Simulation summary

Compound, Space group, Functional, Calculated band gap Eg [eV]
Al2V3S6, P-31c, HSE06, 2.54
AlTiN, R-3m, r2SCAN, 0.00
W2MoN6, P-62m, HSE06, 1.32
Cu3GaO6, P-3m1, r2SCAN, 0.07
Na2UO4 (sodium monouranate), Pbam, r²SCANh, 3.21
Hf2Ni3Si4, Cmce, r2SCAN, 0.00
Ti2W3B6, I4_1md, r2SCAN, 0.00
FeZrO4, Pc, r²SCAN+U, 1.60
AlAsO4 (aluminium arsenate), I-4, HSE06, 6.64
SrCaMnGeO6, Pc, HSE06, 1.94
YCu5O4, P2/c, r2SCAN, 0.70
Pt5Ge, C2/m, r2SCAN, 0.00